Calculated properties

compound & symmetry & method & remark & result \\
\hline
WZ indium phosphide & - & ensemble Monte Carlo (on r²SCAN's valleys corrected by HSE06) & - & fall of the electrons' velocity between the field of its maximum and twice that field 37 %; maximum drift velocity of electrons 2.38 10⁷ cm/s; field at which electrons reach 90% of their maximum velocity 8.5 kV/cm; electron mobility along the field by Monte Carlo 4300 cm²/(V s); field at the electrons' peak velocity 12 kV/cm; mean energy of electrons at 100 kV/cm 0.751 eV \\
AgZn$_2$InS$_4$ & #121 & ensemble Monte Carlo (on r²SCAN's valleys corrected by HSE06) & - & fall of the electrons' velocity between the field of its maximum and twice that field 34 %; maximum drift velocity of electrons 1.89 10⁷ cm/s; field at which electrons reach 90% of their maximum velocity 44 kV/cm; electron mobility along the field by Monte Carlo 610 cm²/(V s); field at the electrons' peak velocity 58 kV/cm; mean energy of electrons at 100 kV/cm 0.832 eV \\
rutile SnO2 & P42/mnm & ensemble Monte Carlo (on r²SCAN's valleys corrected by HSE06) & - & fall of the electrons' velocity between the field of its maximum and twice that field 32 %; maximum drift velocity of electrons 2.91 10⁷ cm/s; field at which electrons reach 90% of their maximum velocity 240 kV/cm; electron mobility along the field by Monte Carlo 390 cm²/(V s); field at the electrons' peak velocity 320 kV/cm; mean energy of electrons at 300 kV/cm 0.646 eV \\
HgAsP & R3m & ensemble Monte Carlo (on r²SCAN's valleys corrected by HSE06) & with imaginary phonons left out, with couplings borrowed from higher states & fall of the electrons' velocity between the field of its maximum and twice that field 3 %; maximum drift velocity of electrons 0.56 10⁷ cm/s; field at which electrons reach 90% of their maximum velocity 33 kV/cm; electron mobility along the field by Monte Carlo 420 cm²/(V s); mean energy of electrons at 100 kV/cm 0.312 eV; mean velocity of electrons over their first 50 nm at 100 kV/cm 0.92 10⁷ cm/s \\
Li$_5$MgZnAs$_3$ & #186 & ensemble Monte Carlo (on r²SCAN's valleys corrected by HSE06) & - & fall of the electrons' velocity between the field of its maximum and twice that field 21 %; maximum drift velocity of electrons 1.15 10⁷ cm/s; field at which electrons reach 90% of their maximum velocity 19 kV/cm; electron mobility along the field by Monte Carlo 780 cm²/(V s); field at the electrons' peak velocity 27 kV/cm; mean energy of electrons at 100 kV/cm 0.255 eV \\
GaSiTe & #166 & ensemble Monte Carlo (on r²SCAN's valleys corrected by HSE06) & with couplings borrowed from higher states & fall of the electrons' velocity between the field of its maximum and twice that field 6 %; maximum drift velocity of electrons 0.63 10⁷ cm/s; field at which electrons reach 90% of their maximum velocity 30 kV/cm; electron mobility along the field by Monte Carlo 360 cm²/(V s); mean energy of electrons at 100 kV/cm 0.189 eV; mean velocity of electrons over their first 50 nm at 100 kV/cm 0.78 10⁷ cm/s \\
Mg$_2$SeS & #115 & ensemble Monte Carlo (on r²SCAN's valleys corrected by HSE06) & - & fall of the electrons' velocity between the field of its maximum and twice that field 19 %; maximum drift velocity of electrons 1.62 10⁷ cm/s; field at which electrons reach 90% of their maximum velocity 120 kV/cm; electron mobility along the field by Monte Carlo 290 cm²/(V s); mean energy of electrons at 100 kV/cm 0.091 eV; mean velocity of electrons over their first 50 nm at 100 kV/cm 1.27 10⁷ cm/s \\
SnO (tin monoxide) & #31 & ensemble Monte Carlo (on r²SCAN's valleys corrected by HSE06) & with couplings borrowed from higher states & fall of the electrons' velocity between the field of its maximum and twice that field 17 %; maximum drift velocity of electrons 1.68 10⁷ cm/s; field at which electrons reach 90% of their maximum velocity 91 kV/cm; electron mobility along the field by Monte Carlo 360 cm²/(V s); mean energy of electrons at 300 kV/cm 0.290 eV; mean velocity of electrons over their first 50 nm at 300 kV/cm 1.57 10⁷ cm/s \\